## Al2BaPd3 (P6/mmm)
r²SCAN results
⟨V_Bader⟩(Ba): 24.6 Å3
⟨V_Bader⟩(Pd): 24.3 Å3
⟨V_Bader⟩(Al): 9.2 Å3